First-principles data

An O atom (bonded to 1 In and 2 Zn; to 1 In and 3 Zn without the defect; 1.47 Å from the defect) at interstitial H (charge +1; as a hydroxyl; nearest metals Zn at 2.3 Å, Zn at 2.3 Å, Zn at 2.6 Å, Zn at 2.6 Å and Zn at 2.7 Å) in amorphous In-Zn oxide (In:Zn = 1:5) was studied in LAK on r2SCAN geometries (remark: such values missed their lab check; a learned potential made the glass), where its nuclear quadrupole coupling constant C_Q of ¹⁷O equals 2.06 MHz.

A Ga atom (bonded to 5 O; 3.88 Å from the defect) at an O vacancy (charge 0; the missing O was bonded to 1 In, 2 Ga and 1 Zn; nearest metals In at 1.6 Å, Ga at 2.0 Å, Zn at 2.1 Å, Ga at 2.2 Å and Zn at 3.6 Å) in non-crystalline In–Ga–Zn oxide with [In]:[Ga]:[Zn] = 1:3:2 was studied in LAK on r2SCAN geometries (remark: such values missed their lab check; a learned potential made the glass), where its ⁷¹Ga quadrupole coupling C_Q (eQV_zz/h) equals -19.9 MHz.

A Zn atom (neighbours O at 1.90, 1.94 and 1.99 Å; H at 1.81 Å; nearest metal Zn at 2.88 Å; 1.74 Å from the defect) at an O vacancy holding one H (charge +1; as H on metal; the missing O was bonded to 2 In and 2 Zn; nearest metals Zn at 1.7 Å, In at 2.0 Å, In at 2.6 Å, Zn at 2.8 Å and Zn at 3.0 Å) in non-crystalline In–Ga–Zn oxide with [In]:[Ga]:[Zn] = 5:1:6 was studied in LAK ΔSCF on r2SCAN geometries (remark: not checked against measurements; a learned potential made the glass; without the cell's charged background, about 0.2 eV higher per unit of positive charge), where its Zn 2p core-level shift (CLS) from the mean Zn binding energy in the pristine film equals 0.23 eV.

The band of the Hf-Cl stretch of Cl bonded to Hf (one mode per cell) at the reacting site before the step O-H* + (O)2HfCl2* → (O)3HfCl* + HCl (earlier: HfCl4 binds at O-H and loses Cl as HCl, then the grafted group loses Cl as HCl to another O-H) on hydroxylated α-Al2O3(0001), with 15.3 bridging OH per nm² (1.4 nm² cell) was studied in r2SCAN+rVV10 (remark: not checked against measurements; less sure, as it couples to atoms that were held), where its out-of-plane IR intensity per cell equals 15 km/mol.

the water-solvated [Hf(C$_{6}$H$_{5}$O$_{3}$)(OH)$_{3}$(H$_{2}$O)] complex (distorted octahedral, singlet, ligand bound by 1 carbonyl O and 1 phenolic O; ligand, in any protonation state: maltolate) was studied in B3LYP-D4/C-PCM with no outer waters, where its oxygen–hydrogen bond length for the most positive hydrogen equals 0.971 angstrom, its zero-point vibrational energy (ZPVE) equals 425.0 kJ mol⁻¹ and its Hf coordination number equals 6.

Within r²SCAN, N incorporated on the O sublattice in bixbyite Sc$_{2}$O$_{3}$ (M$_{tot}$ = 0 μ_B at q = +1, M$_{tot}$ = 1 μ_B at q = 0) (remark: a lower electronic state was found; one vibration describes it poorly; such values missed their lab check) is found to have an electron–phonon coupling strength (Huang–Rhys factor) in charge state +1, from the geometry of charge state 0 of 22, an accepting-mode phonon energy ħΩ for charge state +1, along the +1/0 configuration coordinate of 71 meV, an electron–phonon coupling strength (Huang–Rhys factor) in charge state 0, from the geometry of charge state +1 of 75 and an accepting-mode phonon energy ħΩ for charge state 0, along the +1/0 configuration coordinate of 45 meV.

the reaction Ni(EtCp)2* → Ni(cyclo[C(CHCH3)CHCHCHCH])(EtCp)* + H* on Ni/Si-terminated NiSi(010) (axes b < a < c) was studied in harmonic transition-state theory on r2SCAN+rVV10//rev-vdW-DF2 (remark: the same calculation in rev-vdW-DF2 missed its lab check on barriers; an adsorbate's ring lies on the surface, and has nearly left its metal), where its log10 of the backward rate constant in site⁻¹ s⁻¹ at 300 °C and unit coverages equals -8.6.

Within rev-vdW-DF2, Ru in place of one Al atom 5.7 Å below the Al-terminated NiAl(100) surface is found to have a vertical offset of Ru above the highest atoms of the clean substrate of -5.70 angstrom, an off-site displacement of Ru of 0.03 angstrom, a nearest Ru–Ni separation of 2.56 angstrom, a nearest Ru–Al separation of 2.74 angstrom, an atoms-in-molecules (AIM) charge of ruthenium of -0.72 e and a max. host atom displacement of 0.11 angstrom.

Within r2SCAN+rVV10//rev-vdW-DF2, the reaction Ru(PhEt)(chd)* → Ru(chd)* + PhEt* on Ru(0001) precovered with 7.5 O per nm² (1.59 nm² cell, PhEt: ethylbenzene, chd: 1,3-cyclohexadiene) (remark: the same calculation in rev-vdW-DF2 missed its lab check on clean surfaces' barriers) is found to have a reaction barrier measured from the adsorbed reactant of 1.80 eV.

A pair made of F incorporated on the C sublattice and Ge incorporated on the Si sublattice in 4H-SiC (space group P6$_{3}$mc, no. 186) (4H polytype, -1 charge state, C site with 4 Si neighbors at 1.88–1.90 Å and Si site with 4 C neighbors at 1.88–1.89 Å) was studied in r²SCAN (remark: such values missed their lab check), where its initial-state chemical shift of the carbon 1s binding energy for one atom 2.5 Å from the centre of the defect, referenced to the perfect lattice equals 0.05 eV, its initial-state chemical shift of the carbon 1s binding energy for one atom 2.7 Å from the centre of the defect, referenced to the perfect lattice equals -0.29 eV, its initial-state chemical shift of the carbon 1s binding energy for one atom 2.9 Å from the centre of the defect, referenced to the perfect lattice equals -0.37 eV, its initial-state C 1s ΔBE referenced to the defect-free host (1 atom, distance to defect center 3.0 Å, algebraic minimum over 2 nonequivalent sites at that distance) equals -0.19 eV, its initial-state chemical shift of the carbon 1s binding energy, referenced to the perfect lattice, for the atom with the higher value of 2 distinct kinds lying 3.0 Å from the centre of the defect equals 0.12 eV and its initial-state C 1s ΔBE referenced to the defect-free host (1 atom, distance to defect center 3.5 Å, algebraic minimum over 2 nonequivalent sites at that distance) equals -0.46 eV.

Within r2SCAN+rVV10//rev-vdW-DF2, the reaction Mo((CH3)3CN)2(N(CH3)2)2* → Mo((CH3)3CN)(N(CH3)2)2* + (CH3)3CN* on Si-terminated tetragonal MoSi2(112) precovered with 19.4 Mo per nm² (lateral cell area: 1.65 nm²) (remark: the same calculation in rev-vdW-DF2 missed its lab check on clean surfaces' barriers; only an estimate, as no saddle converged) is found to have a saddle-point energy with respect to the gaseous reactant of -6.56 eV.

Within PBEsol ΔSCF on r2SCAN+rVV10 geometries, a C atom (in C4H13N2OSn; bonded to 3 H and N; one of 4 alike) of the adsorbed product of the step O-Sn(NMe2)3* + H2O → O-Sn(NMe2)2(OH)* + HNMe2 (earlier: Sn(NMe2)4 binds at O-H and loses NMe2 as HNMe2) on hydroxylated β-Ga$_{2}$O$_{3}$(010) (5.8 terminal OH/nm², 5.8 bridging OH/nm²) (surface concentration Γ = 0.73 nm⁻²) (remark: its lab check passed, but had no case like this; the product may have lower forms) is found to have a BE(C 1s) relative to E$_{vac}$ of the surface prior to adsorption (single-line experimental calibration) of 290.78 eV.